MoV3Se8 (Pm), neutral V vacancy (site 1 of 3), 24-atom cell
functional: DFT-r2SCAN
density of states within about 0.4 eV of the Fermi level: 0.346 states/eV per atom
spin polarisation near the Fermi level: 10.06 %
net spin moment of the cell: 2.445 μB
largest spin moment on one atom: 1.029 μB

Cr3Si-type Mo3Pt, Pb substituting for Pt, sublattice concentration 1/8
functional: DFT-PBEsol
density of states within about 0.4 eV of the Fermi level: 0.934 states/eV per atom